| Crystal | System | Functional | Remark | Result |
|---|---|---|---|---|
| Cu located at the Σ7 (0001) twist grain boundary of hcp Ru | most stable site, one solute atom per 1.33 nm² | r²SCAN | - | distance from the Cu solute to the nearest Ru atom 2.47 Å; Bader charge of the Cu solute 0.05 e; Voronoi volume of the Cu solute 14.3 Å³ |
| Cu at the coincidence boundary between Mo (110) and Ru (0001) | most stable site, one solute atom per 1.05 nm², matched at 15:16 surface cells, rotated by 24.7°, Ru strained by 3% and 0.9% | r²SCAN | an idealized interface, with no sites tried inside the Ru | distance from the Cu solute to the nearest Ru atom 2.53 Å; distance from the Cu solute to the nearest Mo atom 2.58 Å; Bader charge of the Cu solute -0.37 e; Voronoi volume of the Cu solute 15.5 Å³ |